When BuSH adsorbed on amorphous HfO2 with 6.7 OH per nm² (0.84 intact molecules per nm²) is calculated with r²SCAN+rVV10 (remark: one small patch, and a learned potential made the glass), the shortest bond from adsorbate S to surface Hf is 2.99 Å and the largest change in S-C bond length on adsorption is 0.011 Å.